First-principles data

Compound  Space group  System  Theory  Remark  Result
stibnite (antimony sulfide)  -  -  r²SCAN+rVV10  -  energy liberated on incorporation of O2 3.92 eV per molecule; O2 mass uptake (step 1) 23.5 %
chalcopyrite zinc silicon phosphide  -  -  DFT-r2SCAN  -  energy liberated on incorporation of O2 8.44 eV per molecule; O2 mass uptake (step 1) 20.6 %
CuTlTe4  P212121, no. 19  -  r²SCAN+rVV10  the crystal is unstable  energy liberated on incorporation of O2 3.68 eV per molecule
ordered Cd0.5Zn0.5S  I-42d, no. 122  -  r²SCAN+rVV10  -  energy liberated on incorporation of O2 3.97 eV per molecule; O2 mass uptake (step 1) 26.5 %
MgEr2Ge2  P4/mbm, no. 127  -  DFT-r2SCAN  -  energy liberated on incorporation of O2 11.04 eV per molecule; O2 mass uptake (step 1) 3.2 %
CaMg2  P63/mmc  species: O2  DFT-r2SCAN  -  energy liberated on incorporation of O2 12.09 eV per molecule; O2 mass uptake (step 1) 18.0 %
AuAgSe  Cmcm, no. 63  -  r²SCAN+rVV10  the crystal is unstable  energy liberated on incorporation of O2 2.40 eV per molecule
CdEr2Ge2  P4/mbm, no. 127  -  DFT-r2SCAN  -  energy liberated on incorporation of O2 10.69 eV per molecule; O2 mass uptake (step 1) 5.4 %
InSbS3  Pnma, no. 62  -  r²SCAN+rVV10  -  energy liberated on incorporation of O2 4.00 eV per molecule; O2 mass uptake (step 1) 28.8 %
As2PoTe2  C2/m  -  r²SCAN+rVV10  the crystal is unstable  energy liberated on incorporation of O2 4.38 eV per molecule
Pb3K5As3  Pnma, no. 62  -  r²SCAN+rVV10  -  energy liberated on incorporation of O2 6.56 eV per molecule; O2 mass uptake (step 1) 3.1 %
Cs2SiP2  Ibam, no. 72  -  DFT-r2SCAN  -  energy liberated on incorporation of O2 8.75 eV per molecule; O2 mass uptake (step 1) 10.5 %
Pd3Se2S4  C2/c, no. 15  -  DFT-r2SCAN  the crystal is unstable  energy liberated on incorporation of O2 3.12 eV per molecule
NiEr2Sb2  R3m, no. 160  -  DFT-r2SCAN  the crystal is unstable  energy liberated on incorporation of O2 9.98 eV per molecule
NiKPS4  I4/mcm, no. 140  -  DFT-r2SCAN  -  energy liberated on incorporation of O2 5.74 eV per molecule; O2 mass uptake (step 1) 6.2 %
NbZrSi  P4/nmm, no. 129  species: O2  DFT-r2SCAN  -  energy liberated on incorporation of O2 10.63 eV per molecule; O2 mass uptake (step 1) 9.6 %